The reaction O-SiH2(SiH3)* + O3 → O-SiH(SiH3)(OOOH)* (oxidant's insertion; following O-H* + Si3H8 → O-SiH2(SiH3)* + SiH4; the grafted Si is bonded to one O of the surface) on α-cristobalite SiO2(101) with 4.9 single silanols per nm² (1.63 nm² cell) was studied in transition-state theory on rev-vdW-DF2//r²SCAN+rVV10 (remark: not checked against measurements; one determinant describes ozone poorly), where its log10 of the rate in s⁻¹ per unoccupied site for gas-phase reactant at 1 Torr crossing the barrier at 100 °C equals 4.2, its log10 of the rate in s⁻¹ per unoccupied site for gas-phase reactant at 1 Torr crossing the barrier at 200 °C equals 3.7, its log10 of the rate in s⁻¹ per unoccupied site for gas-phase reactant at 1 Torr crossing the barrier at 300 °C equals 3.4, its log10 of the rate in s⁻¹ per unoccupied site for gas-phase reactant at 1 Torr crossing the barrier at 400 °C equals 3.3, its log k (base 10, s⁻¹) referenced to the adsorbed state, T = 100 °C equals 11.0 and its log k (base 10, s⁻¹) referenced to the adsorbed state, T = 200 °C equals 11.2.
Within r²SCAN+rVV10, GaN(10-10) with OH singly capping each uppermost Ga and H singly capping each uppermost N, at an adsorbed HCl loading of 6.1 per nm² (0.99 nm^2 surface supercell) (remark: a rebuilt layer, which a real surface needn't reach; from a provisional projection) is found to have an average ICOHP of the Cl-Ga bonds for added Cl coordinated to 1 Ga of -6.69 eV and an avg. Cl-Ga bond order from ICOBI, added Cl on 1 Ga of 0.84.